Computed values

Q: What does HSE give for 1T-CrS2?
A: The magnetic moment per atom is 0.73 μB/atom.

Q: What does PBEsol+DMFT give for IrCoAl2 (space group P4/mmm) (on the lattice of IrCoGa2)?
A: The maximum PM-phase persistent d-shell moment is 0.238 μB, the max. d-shell μ_inst is 1.353 μB and the mass enhancement factor is 1.479.

Task: estimate the HSE result for BaSrCrNbO6 (space group F-43m) (spins alternating (001) planes).
Answer: magnetic moment per atom 0.00 μB/atom

Task: estimate the GGA-PBEsol result for Ag3Au3O4 (space group R-3m) (+1.2% [0001] uniaxial strain).
Answer: D(E) averaged from about 0.2 eV below to about 0.2 eV above E_F 0.703 states/eV per atom, E_strain 0.322 meV atom⁻¹ and σ (uniaxial, tension positive) 0.672 GPa

Task: estimate the GFN1-xTB (tight binding) result for NbMo2S3Se3 (space group P3m1) (+1% [1-100] uniaxial strain) (remark: doubtful: it relaxed to a cell whose proportions differ from the given one's by over 8%).
Answer: D(E) averaged from about 0.2 eV below to about 0.2 eV above E_F 0.514 states/eV per atom, E_strain 0.682 meV atom⁻¹ and σ (uniaxial, tension positive) 1.152 GPa

Task: estimate the rev-vdW-DF2 result for Np4O4IBr3 (space group I4mm).
Answer: cell length a 5.560 Å, c 16.55 Å, density 8.950 g/cm³ and mean NN distance 2.604 Å

Task: estimate the DSH result for Cd2HfTiO6 (space group R3) (-3% [0001] uniaxial strain).
Answer: theoretical direct band gap 5.635 eV

Task: estimate the GGA-PBEsol result for SrCa2PbTe4 (space group P2/m).
Answer: ΔH_f -1.34 eV per atom

Task: estimate the PET-MAD-S 1.6 (machine-learned potential) result for Rb2Pb2PAs (space group P3m1) (remark: without LO-TO splitting).
Answer: highest-frequency Γ mode without LO–TO splitting 252 cm-1

Task: estimate the LDA+U result for NiAgB2Br8 (space group P-3m1).
Answer: magnetic moment per atom 0.09 μB/atom

Q: What does PBEsol+SOC give for Ti2ReIr2CoAl2 (space group P-4m2)?
A: The magnetic moment per atom is 0.01 μB/atom.

Task: estimate the PBEsol+U result for EuCuTeF (space group P4/nmm).
Answer: maximum atom-resolved spin moment 6.745 μB